{"formula": "F-modified Si(100) (13.5 F atoms/nm² added to the clean p(2×2) buckled-dimer surface)", "case": "recoil ejection of SiF3 from the surface, recoil group: whole SiF3, direction: outward normal, surface attachment: 1 Si-Si bond, depth of group's Si below highest atom: 1.24 Å, cell: 1.18 nm², temperature: 0 K", "xc": "RPBE on r²SCAN geometries", "remark": "the same calculation in r2SCAN missed its lab check on differences between elements' cohesive energies", "energy cost of removing a neutral SiF3 group with both fragment and surface held rigid [eV]": 2.25}